Gd₃YO₆(213̄4) surface in R3̄ (top layer GdO₂, then Gd) was studied in r²SCAN, where its filled surface states above valence top equals 0.57 eV, its empty surface states below conduction bottom equals 1.05 eV and its tensile surface stress averaged over directions equals 0.1 N/m.